CaCuP (P6_3/mmc), antisite calcium on the copper sublattice by r2SCAN with HSE06 band edges -> ε(+1/0) − Ev 0.38 eV, Ec − ε(+1/0) 0.03 eV
TeO3 (R-3c), interstitial Li by HSE -> ε(+1/0) − Ev 2.89 eV, Ec − ε(+1/0) 0.04 eV
Zr2Cu2Si2AsP (P4mm), (001) surface, ending in 2 Cu over P by r²SCAN -> work function Φ 4.85 eV
O3SrZn2 (Immm), lanthanum replacing strontium by r2SCAN with HSE06 band edges -> ε(+1/0) − Ev 2.97 eV, Ec − ε(+1/0) 0.01 eV
O6RhSbSr2 (P2_1/c), nickel replacing rhodium, at the allowed chemical potentials that minimize its formation energy by r2SCAN with HSE06 band edges (remark: further charges may be stable) -> E_f(q = -1, EF = E_VBM) 0.79 eV
Li4O5W (P-1), interstitial lithium by r2SCAN with HSE06 band edges (remark: further charges may be stable) -> ε(+1/0) − Ev 3.88 eV, Ec − ε(+1/0) 1.18 eV
Cl19LiNb6 (Pmma), niobium monovacancy, 4j site at (0.19, 0.5, 0.28), most favorable growth conditions for the defect by r2SCAN+rVV10 with HSE06 band edges (remark: further charges may be stable) -> E_f(q = 0, EF = E_VBM) 0.77 eV, E_f(q = -1, EF = E_VBM) 1.86 eV, E_f(q = -3, EF = E_VBM) 6.12 eV
H2O5Sr3V2 (Immm), (103)-oriented surface, H termination above Sr and VO, from the bulk band edges by HSE -> IP 4.63 eV
Ag3F6Na3O6W2 (R-3), sulfur replacing fluorine, μi fixed by the host's decomposition phases by r2SCAN with HSE06 band edges (remark: further charges may be stable) -> defect formation energy E^f for a mid-gap Fermi level 6.06 eV
BaSi2-type barium digermanide, phosphorus replacing germanium, Wyckoff position 4c at (0.2, 0.25, 0.46) by r2SCAN with HSE06 band edges (remark: further charges may be stable) -> ε(+1/-1) − Ev 0.90 eV, Ec − ε(+1/-1) 0.09 eV
Li4NpO5 (I4/m), (101) surface, ending in Li over O, from the bulk band edges by r²SCAN -> IP 4.64 eV
monoclinic hafnium(IV) oxide, defect pair of silicon replacing hafnium and sulfur replacing oxygen by HSE (remark: a level of S_O–Si_Hf may be missing) -> metastable ε(+6/+5) − Ev 1.28 eV, metastable Ec − ε(+6/+5) 4.41 eV, metastable ε(+3/+2) − Ev 1.05 eV, metastable Ec − ε(+3/+2) 4.64 eV, metastable ε(+2/+1) − Ev 2.73 eV, metastable Ec − ε(+2/+1) 2.96 eV
monoclinic zirconium(IV) oxide (P2_1/c), defect pair of calcium replacing zirconium and carbon replacing oxygen by r²SCAN (remark: the host may rearrange around C_O–Ca_Zr(+1)) -> metastable ε(+1/0) − Ev 2.66 eV
quartz-type germanium(IV) oxide, defect pair of a germanium monovacancy and phosphorus replacing germanium by PBE0 (remark: P_Ge–v_Ge can rearrange into a lower defect; v_Ge can rearrange into a lower defect) -> pair binding energy for P_{Ge}^{+1} + V_{Ge}^{-2} -> (P_{Ge}-V_{Ge})^{-1} (energy cost of separating the pair) 2.08 eV
HoFeO3 (Pnma), (121) surface, ending in O over 2 O, O and O, from the bulk band edges by r2SCAN+U (remark: 4f levels left out) -> E_vac − E_CBM 3.91 eV
S4SiSnSr (P2_1/m), (001)-oriented surface, Sn termination above S, from the bulk band edges by HSE -> E_vac − E_CBM 2.82 eV
RbTmP4O12 (P21/c), N on O's site, site 4e at 0.27 0.05 0.6 by r2SCAN with HSE06 band edges (remark: further charges may be stable) -> ZPL (e⁻ capture at q = 0) 4.96 eV, relaxation energy for electron capture in charge state 0 1.31 eV, average phonon energy ⟨ħω⟩ for electron trapping at a defect of charge 0 97 meV, HR factor S, lower limit (e⁻ capture, charge state 0) 13.4, classical NMP barrier (e⁻ capture, initial charge state 0) 2.55 eV, emission peak energy for radiative electron capture in charge state 0 3.65 eV
InN4TaZn2 (Pmn2_1), (110)-oriented surface, In termination above N by r²SCAN -> empty surface state depth below EC 0.15 eV, directionally averaged tensile surface stress -0.9 N/m
Sn3Sr (R-3m), (10-11)-oriented surface, Sr termination above Sn by r²SCAN -> work function Φ 3.21 eV
Cd4Te3Se (Pmm2) by r2SCAN+rVV10 -> minimum cadmium–selenium bond distance d_min 2.66 angstrom, minimum cadmium–tellurium bond distance d_min 2.80 angstrom
BHfRh3 (Pm-3m), (111)-oriented surface, B termination above HfRh3 and, on the other side, HfRh3 termination above B by r²SCAN -> mean surface energy γ 2.34 J m-2, mean tensile surface stress averaged over in-plane directions 2.5 N/m
caesium tungstate (Pnma), (100)-oriented surface, Cs termination above 3 O, W and CsO by r²SCAN -> energy of occupied surface states above the valence band maximum 0.62 eV, directionally averaged tensile surface stress 0.1 N/m
Al17N3O21 (P1), hole trapped by its own lattice distortion by r²SCAN -> polaron binding energy 1.18 eV, height of the level above the top of the valence band 2.59 eV, lattice deformation energy 1.41 eV
Cu2Ga2Se3Te (C2), (110)-oriented surface, Te termination above Ga, from the bulk band edges by r²SCAN -> E_vac − E_CBM 4.29 eV